| Compound | Space group | Case | Functional | Remark | Calculated Eg (direct) [eV] |
|---|---|---|---|---|---|
| orthorhombic RbTl2F7 | Cmmm | - | HSE06 | - | 4.043 |
| monoclinic Ba2Zn2PAsO | Cm | - | HSE06 | - | 1.599 |
| rhombohedral InSbSnS | R3m | (11-20) facet, 9.5 Å thick film | r2SCAN | - | 0.958 |
| orthorhombic ordered SnS0.5Te0.5 | Pmc2_1 | (0 1 0) facet, 13.8 Å thick film | LDA | doubtful: the cells may differ in a second way, such as a distortion that only some of them made, so their differences needn't come from the stated change | 0.457 |
| ScAgTe2 | P-3m1 | (11-20) surface, 10.4 Å film | HISS+SOC | - | 1.616 |
| monoclinic Zr2TiS3Se3 | Cm | ultrathin sheet, number of layers: 1 | r2SCAN+D3(BJ) | - | 0.534 |
| monoclinic Na2CN2 | C2/m | - | HSE06 | - | 4.423 |
| orthorhombic CdSnSCl2 | Cmcm | - | LDA | - | 2.223 |